HSE06 run on rhombohedral LaAlO3 in R-3c, N on O's site next to a vacancy of La, in its lowest form at each charge (remark: rough, as the host's stress is far from linear; it may have changed its form; not checked against measurements) finished: formation enthalpy change of the defect in charge state +2 with uniaxial loading along [100] to +1% strain, preferred orientation, Fermi energy at the valence-band edge = -32 meV